Formula; Case; Method; min. optical phonon freq. at Γ (imag. as negative) [1/cm]; Phonon resistivity ρ_ph perpendicular to c at T = 300 K [uOhm cm]; Phonon-limited resistivity along the c axis at 300 K [uOhm cm]; λ_ep; Electron mean free path (EMFP) at 300 K [nm]
NiAs-type ScTe; uniaxial ε_[0001] = +2.4%, ε_⊥ = 0; DFT-PBEsol; 113.7; 60.38; 41.95; 0.404; 3.617